Crystal	Symmetry	Case	Theory	Result
geikielite (magnesium titanate)	-	at the lattice parameters of MgGeO3	GGA-PBEsol	mean distance to the closest neighbouring atom 1.879 Å; average distance from the Ti site to its 6 nearest neighbors 1.958 Å
silver indium sulfide	No. 166	at the lattice parameters of AgBiS2	GGA-PBE	mean distance to the closest neighbouring atom 2.794 Å; average distance from the In site to its 6 nearest neighbors 2.761 Å